Calculated properties

When SbAsNb₂O₈ (space group Pm) is calculated with MACE-MPA-0+D3(BJ) (machine-learned potential) (remark: doubtful: the cell and its end members may not have kept one structure), the formation energy referenced to the Pmn21 phases of AsNbO₄ and SbNbO₄ is -2.791 meV/atom.